Computed values

When the reaction Ru(tmm)(CO)3 → RuC7H6O3* (in which the surface's O-H bond parts; Ru(tmm)(CO)3 = tricarbonyl(trimethylenemethane)ruthenium) at a full inhibitor layer of (dimethylamino)trimethylsilane (bound by SiMe3(NMe2) + H* → SiC3H9* + C2H7N; 3.1 per nm²) on OH-covered m-HfO₂(-111) (terminal hydroxyls: 2.3 nm⁻², bridging hydroxyls: 2.3 nm⁻²) (1.31 nm² of surface per supercell) is calculated with optB88-vdW//r²SCAN+rVV10 (remark: not checked against measurements; other bonds change too), the reaction energy (from the separated reactants to the adsorbed products) is 2.81 eV.
We ran HSE06-D3(BJ)//r²SCAN+rVV10 on the reaction O-H* + Co(iPr-amd)2 → O-Co(iPr-amd)* + HiPr-amd (Co(iPr-amd)2 = bis(N,N'-diisopropylacetamidinato)cobalt) on amorphous SiO₂ with 4.1 OH/nm² (1.45 nm² of surface per supercell) (remark: r2SCAN+rVV10 missed its lab check on barriers; from a constrained structure, not a true saddle; one patch of a glass that a learned potential made; the slab has a lower form) and found that its activation barrier (from the adsorbed state) is 0.54 eV and its transition-state energy (relative to the separated reactants) is -0.98 eV.
We ran r²SCAN+rVV10 on the reaction Mo(CO)6 → Mo(CO)5* + CO* at a full inhibitor layer of 1,2,4-triazole (bound by triazole → C2H2N3* + ½ H2; 5.6 per nm²), less one molecule per cell, on pristine (100) surface of TiN (1.78 nm² of surface per supercell) (remark: not checked against measurements; from a constrained structure, not a true saddle; its electronic state is in doubt) and found that its transition-state energy (relative to the separated reactants) is 3.34 eV, its activation barrier (from the adsorbed state) is 4.29 eV and its shift of the transition-state energy by the inhibitor (inhibited less uninhibited surface, each at its best site) is 4.43 eV.
We ran transition-state theory on rev-vdW-DF2//r²SCAN+rVV10 on the reaction Hf(OtBu)4 → Hf(OtBu)3* + OtBu* (Hf(OtBu)4 = tetrakis(tert-butoxo)hafnium) at a full inhibitor layer of butanethiol (bound by BuSH → C4H9S* + ½ H2; 6.1 per nm²), less one molecule per cell, on clean W(110) surface (surface cell area 1.48 nm², p = 10 Pa) (remark: not checked against measurements; a surface atom is drawn up, over an unknown barrier; from a constrained structure, not a true saddle; the reference layer relaxed to a lower form; with estimated vibrations) and found that its log10 of the rate constant of the reaction from the adsorbed state in s⁻¹ (250 °C) is -55.7.
We ran transition-state theory on rev-vdW-DF2//r²SCAN+rVV10 on the reaction Ru(tmm)(CO)3 → C7H5O3Ru* + H* (by C-H scission; Ru(tmm)(CO)3 = tricarbonyl(trimethylenemethane)ruthenium) at a full inhibitor layer of dichlorodimethylsilane (bound by SiMe2Cl2 → SiC2H5Cl2* + ½ H2; 2.5 per nm²) on clean Ru(0001) surface (surface cell area 1.57 nm², p = 10 Pa) (remark: not checked against measurements; a higher saddle may lie on the way; an unconfirmed saddle; may include the layer's own decomposition; other bonds change too; the true top may be higher; with estimated vibrations) and found that its log10 of the reaction probability per collision (250 °C) is 0.0.
We ran transition-state theory on ωB97M-V//r²SCAN+rVV10 on the reaction C4H10O3P* + H2 → BuPO3H2 + H* at a full inhibitor layer of butylphosphonic acid (bound by BuPO3H2 + OH* → PC4H10O3* + H2O; 1.4 per nm²) on a-WO₃ with 4.1 OH/nm² (W native oxide model) (surface cell area 1.46 nm², p = 10 Pa) (remark: r2SCAN+rVV10 missed its lab check on layers' densities and losses; a lower path may exist; one patch of a glass that a learned potential made) and found that its Arrhenius activation energy of the reaction from the adsorbed state (250 °C) is 2.45 eV, its log10 of the rate constant of the reaction from the adsorbed state in s⁻¹ (250 °C) is -13.1, its log10 of the reverse rate constant in s⁻¹ (250 °C) is 1.6 and its log10 of the reaction probability per collision (250 °C) is -26.2.
We ran rev-vdW-DF2//r²SCAN+rVV10 on the reaction Ru(tmm)(CO)3 → Ru(tmm)(CO)2* + CO* (Ru(tmm)(CO)3 = tricarbonyl(trimethylenemethane)ruthenium) at a full inhibitor layer of p-toluidine (bound by toluidine → C7H8N* + ½ H2; 4.0 per nm²) on clean Cu(111) surface (1.48 nm² of surface per supercell) (remark: not checked against measurements; a surface atom is drawn up, over an unknown barrier; the inhibitors move aside, over an unknown barrier) and found that its reaction energy (from the separated reactants to the adsorbed products) is 1.32 eV.
We ran ωB97M-V//r²SCAN+rVV10 on the reaction Ru(EtCp)2 → Ru(EtCp)* + EtCp* (Ru(EtCp)2 = bis(ethylcyclopentadienyl)ruthenium) at a full inhibitor layer of aniline (bound by aniline → C6H6N* + H*; 2.7 per nm²), less one molecule per cell, on bare amorphous Al2O3 (1.11 nm² cell) (remark: not checked against measurements; one patch of a glass that a learned potential made) and found that its reaction energy (from the separated reactants to the adsorbed products) is 2.34 eV.